Calculated properties

At the GGA-PBEsol level, ordered PbSi$_{0.5}$Ge$_{1.5}$ [Cm] (at 4 GPa) shows a density of states within about 0.2 eV of the Fermi energy of 0.091 states/eV per atom.
According to GGA-PBEsol, NiSbO$_{2}$ [C222$_{1}$] (+1% [100] uniaxial strain) has a density of states within about 0.2 eV of the Fermi energy of 0.192 states/eV per atom, a spin polarization P close to the Fermi level of -72.35 %, a largest atomic spin magnetic moment of 0.924 Bohr magnetons, an E(ε) − E(0) of 0.370 meV/atom and a uniaxial normal stress (compression negative) of 0.897 GPa.
According to AM05, LaInSi$_{2}$ [P$\bar{3}$m1] (-4.5% isotropic strain within the (11$\bar{2}$0) plane) has a density of states within about 0.2 eV of the Fermi energy of 0.341 states/eV per atom.
According to GGA-PBEsol, PdAu$_{2}$Zn$_{2}$ [R$\bar{3}$m] (at 6 GPa) has a density of states within about 0.2 eV of the Fermi energy of 0.219 states/eV per atom.
At the HSE level, Hf4V2CN [P-3m1] shows a density of states within about 0.2 eV of the Fermi energy of 0.454 states/eV per atom, a spin polarization P close to the Fermi level of -15.03 % and a largest atomic spin magnetic moment of 2.129 Bohr magnetons.
At the LDA level, LaYAl$_{2}$In$_{2}$ [P$\bar{3}$m1] shows a density of states within about 0.2 eV of the Fermi energy of 0.516 states/eV per atom.
At the GGA-PBEsol level, tungsten dioxide [Fm$\bar{3}$m] (at 15 GPa) shows a density of states within about 0.2 eV of the Fermi energy of 1.316 states/eV per atom and a mean magnitude of the group velocity on the Fermi surface of 2.225 10⁵ m/s.
According to GGA-PBEsol, YPtNi [Imma] (remark: doubtful: the average over energy may be far from the value at the Fermi level itself, and can even change the other way) has a density of states within about 0.2 eV of the Fermi energy of 0.538 states/eV per atom.
At the HSE level, Hf$_{2}$MnN [Cmcm] shows a density of states within about 0.2 eV of the Fermi energy of 0.323 states/eV per atom, a spin polarization P close to the Fermi level of -21.84 % and a largest atomic spin magnetic moment of 4.226 Bohr magnetons.
According to rMS-RPBEl, η-AuSn4 [Ccce] (+1.6% uniaxial strain along [001], other dimensions held) has a density of states within about 0.2 eV of the Fermi energy of 0.440 states/eV per atom.
At the r²SCAN+rVV10 level, YbRu2P2 [I4/mmm] shows a density of states within about 0.2 eV of the Fermi energy of 0.665 states/eV per atom.
At the LDA level, PtCu$_{4}$ [I4/m] shows a density of states within about 0.2 eV of the Fermi energy of 0.308 states/eV per atom.
According to PBEsol+D3(BJ), GaAl$_{2}$BSb$_{4}$ [R3m] has a density of states within about 0.2 eV of the Fermi energy of 0.036 states/eV per atom.
According to WC, TiRuC [Pmn2$_{1}$] has a density of states within about 0.2 eV of the Fermi energy of 0.505 states/eV per atom.
According to r²SCAN, Nb$_{2}$AlC [R$\bar{3}$m] has a density of states within about 0.2 eV of the Fermi energy of 0.558 states/eV per atom, a mean magnitude of the group velocity on the Fermi surface of 4.215 10⁵ m/s, an intraband plasma frequency ω$_{p}$ (isotropic average) of 4.647 eV, an intraband plasma energy for polarisation parallel to the basal plane of 4.749 eV, a ⟨ρλ⟩ (orientational average) of 11.70 10⁻¹⁶ Ω m² and a product of resistivity and electron mean free path in the ab plane of 11.08 10⁻¹⁶ Ω m².
At the r²SCAN level, Ta$_{7}$Mo [P4/mmm] shows a density of states within about 0.2 eV of the Fermi energy of 1.174 states/eV per atom.
According to AM05, TaWRu$_{6}$ [P4/mmm] has a density of states within about 0.2 eV of the Fermi energy of 1.033 states/eV per atom.
At the MN12-SX level, AuFe$_{2}$Zn [P4/mmm] shows a density of states within about 0.2 eV of the Fermi energy of 0.241 states/eV per atom, a spin polarization P close to the Fermi level of -37.00 % and a largest atomic spin magnetic moment of 3.173 Bohr magnetons.
At the LDA level, ordered YTe$_{0.5}$Se$_{0.5}$ [R3m] (+1.5% strain along the [11$\bar{2}$0] axis, no transverse cell relaxation) shows a density of states within about 0.2 eV of the Fermi energy of 0.208 states/eV per atom.
At the GGA-PBEsol level, VTaRh$_{6}$ [P4/mmm] shows a density of states within about 0.2 eV of the Fermi energy of 0.519 states/eV per atom, a G$_{H}$ of 171.4 GPa, a Young's modulus (Voigt–Reuss–Hill average) of 429.6 GPa, a C$_{11}$ of 543.9 GPa, a C$_{12}$ of 122.6 GPa and a C$_{13}$ of 206.2 GPa.
At the r²SCAN level, 211 MAX phase vanadium aluminum carbide (biaxially strained by -1.5% in the (10$\bar{1}$0) plane, cell otherwise fixed) shows a density of states within about 0.2 eV of the Fermi energy of 0.519 states/eV per atom, an E(ε) − E(0) of 7.680 meV/atom and an average in-plane normal stress (+ tensile, − compressive) of -7.337 GPa.
According to HSE, YRu2P2 [I4/mmm] has a density of states within about 0.2 eV of the Fermi energy of 0.264 states/eV per atom.
According to HSE12s, MnP-type nickel monosilicide [Pnma] (biaxially strained by +4.5% in the (001) plane, cell otherwise fixed) (remark: doubtful: it relaxed to a cell whose proportions differ from the given one's by over 8%) has a density of states within about 0.2 eV of the Fermi energy of 0.206 states/eV per atom, an E(ε) − E(0) of 57.44 meV/atom and an average in-plane normal stress (+ tensile, − compressive) of 15.57 GPa.
According to LDA, aluminum diboride [P6/mmm] (+1% [0001] uniaxial strain) has a density of states within about 0.2 eV of the Fermi energy of 0.124 states/eV per atom, an E(ε) − E(0) of 1.285 meV/atom and a uniaxial normal stress (compression negative) of 4.720 GPa.
According to OFR2, HfMnAuRh [F-43m] (on the lattice of HfMnRuRh) has a density of states within about 0.2 eV of the Fermi energy of 0.666 states/eV per atom, a mean magnitude of the group velocity on the Fermi surface of 5.394 10⁵ m/s, a spin polarization P close to the Fermi level of -20.79 % and a largest atomic spin magnetic moment of 3.809 Bohr magnetons.
At the GGA-PBEsol level, ZrCu$_{2}$Ga [P6$_{3}$/mmc] (fixed ZrCu$_{2}$Sn cell) shows a density of states within about 0.2 eV of the Fermi energy of 0.499 states/eV per atom.
At the r²SCAN level, L12 Cu$_{3}$Al [Pm$\bar{3}$m] shows a density of states within about 0.2 eV of the Fermi energy of 0.283 states/eV per atom, a mean magnitude of the group velocity on the Fermi surface of 11.08 10⁵ m/s, a G$_{H}$ of 50.23 GPa, a Young's modulus (Voigt–Reuss–Hill average) of 135.4 GPa, a C$_{11}$ of 171.1 GPa and a C$_{12}$ of 137.6 GPa. When Cu3Al (bcc, Im-3m) is measured, the Young's modulus is 81.4 GPa (polycrystal, 873 K).
According to GGA-PBEsol, Ni$_{2}$AgCuIn$_{2}$ [P3m1] (-3% isotropic strain within the (11$\bar{2}$0) plane) has a density of states within about 0.2 eV of the Fermi energy of 0.465 states/eV per atom and an average in-plane normal stress (+ tensile, − compressive) of -7.218 GPa.
According to GGA-PBEsol, Ca$_{3}$Mg$_{2}$Al [P4/mmm] has a density of states within about 0.2 eV of the Fermi energy of 0.690 states/eV per atom, a G$_{H}$ of 16.45 GPa, a Young's modulus (Voigt–Reuss–Hill average) of 41.77 GPa, a C$_{11}$ of 41.37 GPa, a C$_{12}$ of 23.73 GPa and a C$_{13}$ of 27.00 GPa.
At the HSEsol+SOC level, ZnAgCu [P3m1] shows a density of states within about 0.2 eV of the Fermi energy of 0.219 states/eV per atom and a mean magnitude of the group velocity on the Fermi surface of 13.45 10⁵ m/s.
According to LDA, Ge5Sn [Imm2] has a density of states within about 0.2 eV of the Fermi energy of 0.041 states/eV per atom.
At the r²SCAN level, HfAu$_{4}$Si [Cmmm] shows a density of states within about 0.2 eV of the Fermi energy of 0.198 states/eV per atom, an intraband plasma frequency ω$_{p}$ (isotropic average) of 4.042 eV and a ⟨ρλ⟩ (orientational average) of 23.54 10⁻¹⁶ Ω m².